Calculated properties

Within r2SCAN+rVV10, monolayer GaSe-type AlSe on a polar monolayer of CuInP2Se6 (√3×√3 on 1×1 cells, rotated by 30°, the polar layer strained to fit, the polar layer's dipole towards GaSe-type AlSe, which lies on its side with the Cu) (remark: not checked against measurements) is found to have a valence band top relative to E_vac on the upper side, at the folded-zone Γ point of the supercell of -5.700 eV, a VBM weight on layer 1 from the bottom of 100 %, a VBM weight on layer 2 from the bottom of 0.00 %, a CBM energy vs. upper vacuum level (supercell Γ point) of -4.312 eV, a fraction of the CBM probability density in layer 1 from the bottom of 96 % and a fraction of the CBM probability density in layer 2 from the bottom of 4 %.
Within DFT (LDA), a parallel bilayer of CdI2-type ZnBr2 on SnSe2, strained to a common lattice, AbC AbC stacked (stacking listed bottom to top, anions in uppercase, layers strained to a common in-plane lattice constant) (remark: not checked against measurements) is found to have an absolute VBM position (referenced to the vacuum above) of -5.840 eV and a conduction band minimum relative to the top vacuum level of -5.190 eV.
single-layer α-In2Se3-structured Al2Se2Te with atomic planes Se/Al/Te/Al/Se from the bottom up (relaxed from a polar start, tetrahedral metal below and octahedral metal above) was studied in HSE06 on r2SCAN+rVV10 geometries (remark: not checked against measurements; another form is lower than the polar one), where its VBM at Γ relative to the vacuum level above equals -5.928 eV and its conduction band minimum at M relative to the top vacuum level equals -4.840 eV.
Within HSE06 on r2SCAN+rVV10 geometries, a bilayer of ZrSSe (S-Zr-Se from the bottom) on ZrSSe (Se-Zr-S from the bottom) in AcB AcB stacking (stacking sequence read from the bottom up, capital letters denote anions) (remark: not checked against measurements) is found to have a VBM at Γ relative to the vacuum level above of -6.465 eV, a VBM weight on layer 1 from the bottom of 50 %, a VBM weight on layer 2 from the bottom of 50 %, a conduction band minimum at M relative to the top vacuum level of -5.067 eV, a fraction of the CBM probability density in layer 1 from the bottom of 50 % and a fraction of the CBM probability density in layer 2 from the bottom of 50 %.
Within DFT-r2SCAN, monolayer CuInP2Se6 in the CuInP2S6 structure (with -2% strain applied biaxially, initialized polar and then relaxed, upward dipole) (remark: not checked against measurements) is found to have an absolute VBM position (referenced to the vacuum above) of -5.457 eV and a conduction band minimum relative to the top vacuum level of -3.936 eV.
Within r2SCAN+rVV10, one monolayer of Sn2SeTe in the SnS structure type, oriented with Sn,Se above and Sn,Te below (energy-minimized from a polar starting model) (remark: not checked against measurements) is found to have a minus the ionisation energy measured to the vacuum above, at 0.80 of the way from Γ to X of -4.315 eV and an energy of the conduction band bottom at 0.84 of the Γ-to-Y line with the top-side vacuum level set to zero of -3.292 eV.
Within optB86b-vdW, monolayer PtSSe on monolayer HfS2, S-Pt-Se from the bottom, in AbC AbC stacking (stacking listed bottom to top, anions in uppercase, layers strained to a common in-plane lattice constant) (remark: not checked against measurements) is found to have an absolute VBM position (referenced to the vacuum above) of -5.499 eV and a conduction band minimum relative to the top vacuum level of -4.738 eV.
1L PbSnSeTe (SnS-type, top Sn/Se, bottom Pb/Te) (energy-minimized from a polar starting model) was studied in r2SCAN+rVV10 (remark: not checked against measurements; another form is lower than the polar one), where its minus the ionisation energy measured to the vacuum above, at 0.82 of the way from Γ to X equals -4.804 eV and its conduction band minimum relative to the vacuum above (at 0.11 of the way from X to S) equals -3.423 eV.
a parallel GaSe-type AlSe/PtSe2 heterobilayer (AlSe on top) in AbC/AbbA stacking (stacking listed bottom to top, anions in uppercase, layers strained to a common in-plane lattice constant) was studied in r2SCAN+rVV10 (remark: not checked against measurements), where its highest valence-band energy minus the top-side vacuum energy, at 0.24 of the way from the Γ point to the K point equals -5.572 eV, its VBM weight on layer 1 from the bottom equals 67 %, its VBM weight on layer 2 from the bottom equals 33 %, its conduction-band minimum E_CBM at fractional position 0.48 along Γ→M, with the vacuum level above set to zero equals -4.157 eV, its fraction of the CBM probability density in layer 1 from the bottom equals 97 % and its fraction of the CBM probability density in layer 2 from the bottom equals 3 %.
the bilayer with PtSe2 below and ZrSSe above, AbC AcB stacking, ZrSSe layered S-Zr-Se from the bottom (stacking listed bottom to top, anions in uppercase, layers strained to a common in-plane lattice constant) was studied in r2SCAN+rVV10 (remark: not checked against measurements), where its highest valence-band energy minus the top-side vacuum energy, at 0.17 of the way from the Γ point to the K point equals -5.950 eV, its VBM weight on layer 1 from the bottom equals 91 %, its VBM weight on layer 2 from the bottom equals 9 %, its conduction band minimum at M relative to the top vacuum level equals -5.250 eV, its fraction of the CBM probability density in layer 1 from the bottom equals 1 % and its fraction of the CBM probability density in layer 2 from the bottom equals 99 %.
Within optB86b-vdW, a 6-layer stack of WS2 in AbA BcB CaC BcB CaC BcB stacking (sites lettered from the bottom, anions in capitals) (remark: not checked against measurements) is found to have an absolute VBM position (referenced to the vacuum above) of -5.284 eV and a conduction band minimum relative to the top vacuum level of -4.201 eV.
Within optB86b-vdW, a bilayer of GaSe-type GaInS2 (S-Ga-In-S from the bottom) in AbbA BccB stacking (stacking sequence read from the bottom up, capital letters denote anions) (remark: not checked against measurements) is found to have an absolute VBM position (referenced to the vacuum above) of -6.535 eV and a conduction band minimum relative to the top vacuum level of -5.133 eV.